DFT results

Fe$_5$Rh$_4$Pd (space group P4/mmm, No. 123) by DFT (r2SCAN) => interband ε2 (3 eV) 22, interband ε2 (5 eV) 6.3
monoclinic C4H5AgN4O3 (space group P21, no. 4) by r²SCAN+rVV10 => mean Bader charge (Ag) 0.64 e, mean Bader charge (C) 0.69 e, mean Bader charge (O) -0.58 e, mean Bader charge (N) -0.76 e, mean Bader charge (H) 0.28 e
full-Heusler Rh$_2$MnGe by DFT (r2SCAN) => nearest neighbours (Rh–Ge) 2.61 Å, nearest neighbours (Rh–Mn) 2.61 Å
WCrIr$_2$ (space group I4/mmm, No. 139) by DFT (r2SCAN) => wavelength (dip in reflectance) 610 nm, reflectance (dip in reflectance) 57 %